First-principles data

| formula | system | method | remark | result |
|---|---|---|---|---|
| V_O near the a-Al₂O₃/a-InGaZnO₄ interface | 0.7 Å into the a-InGaZnO₄ from interface 2 | HISS | one site in one model; a metastable level in HSE06; the same calculation in HSE06 missed its lab check | +1/0 trap level above the valence band edge of amorphous InGaZnO₄ 2.38 eV |
| O vacancy plus added NH near the interface between amorphous SiO₂ and the amorphous InGaZnO₄ beneath it | 0.8 Å into the a-InGaZnO₄ from interface 1 | HSE06 | one site in one model; includes a wider rearrangement of the stack; this method missed its lab check | +2/0 trap level above the valence band edge of amorphous InGaZnO₄ 1.34 eV |
| complex of one oxygen vacancy and 2 hydrogen atoms near the a-HfO₂/a-InGaZnO₄ interface | 6.3 Å into the a-InGaZnO₄ from interface 1 | HISS | one site in one model; one charge is only metastable; the glass itself may hold the carrier; the passivant doesn't stay bonded at the defect; a nearby site is lower; a lower state of another sort isn't counted; includes a wider rearrangement of the stack; the same calculation in HSE06 missed its lab check | +4/+3 trap level above the valence band edge of amorphous InGaZnO₄ 4.17 eV |